DFT results

With transition-state theory on r²SCAN+rVV10, we obtain for the etch step (*O)3SiCl + HCl(g) + H2O(g) → (*O)2SiCl2 + *OH + H2O(g) (HCl breaking the Si-O back bond, with H2O as the proton's relay) on α-cristobalite SiO₂ cut along the (101) plane and hydroxylated to 4.9 Q³ Si–OH groups per nm² (1.63 nm² cell) (remark: this method missed its lab check on barriers; a higher saddle may lie on the way; a lower path may exist; a proton is already shared or passed in the adsorbed state) a log10(k/s⁻¹) for barrier crossing from the adsorbed state at 25 °C of -23.0, a log10(k/s⁻¹) for barrier crossing from the adsorbed state at 250 °C of -7.3 and a log10(k/s⁻¹) for barrier crossing from the adsorbed state at 600 °C of 1.1.